DFT results

With DFT-r2SCAN, we obtain for an O atom (bonded to 3 In; 2.74 Å from the defect) at an O vacancy with one H 3.4 Å away (charge -1; as H on metal; the missing O was bonded to 3 In and 1 Ga; the metals nearest to the vacant site are In at 1.5 Å, In at 2.0 Å, Ga at 2.2 Å, In at 3.3 Å and Ga at 3.6 Å) in non-crystalline In-Ga oxide of metal composition In:Ga = 1:1 (remark: not checked against measurements; a learned potential made the glass; metals trap two of the electrons, and in HSE06 such forms are almost never as stable as charge +1; without the cell's charged background, about 0.2 eV higher per unit of positive charge; with the core hole its sign may differ) an O 1s XPS binding energy shift (initial-state approximation) referenced to the mean of all O sites in the defect-free film of -0.16 eV and a change in the atom's initial-state O 1s binding energy on introducing the defect of -0.34 eV. With DFT-r2SCAN, we obtain for an O atom (bonded to 1 In, 1 Ga and 1 Zn; to 1 In, 2 Ga and 1 Zn without the defect; 2.36 Å from the defect) at an O vacancy holding one H (charge -1; as H on metal; the missing O was bonded to 1 In and 2 Ga; nearest metals Ga at 1.9 Å, Ga at 2.0 Å, In at 2.3 Å, In at 3.0 Å and Zn at 3.5 Å) in amorphous In-Ga-Zn oxide (In:Ga:Zn = 2:1:1) (remark: not checked against measurements; a learned potential made the glass; it may ionize in a larger cell; metals trap two of the electrons, and in HSE06 such forms are almost never as stable as charge +1; without the cell's charged background, about 0.2 eV higher per unit of positive charge; with the core hole its sign may differ) an O 1s XPS binding energy shift (initial-state approximation) referenced to the mean of all O sites in the defect-free film of 0.25 eV and a change in the atom's initial-state O 1s binding energy on introducing the defect of 0.11 eV.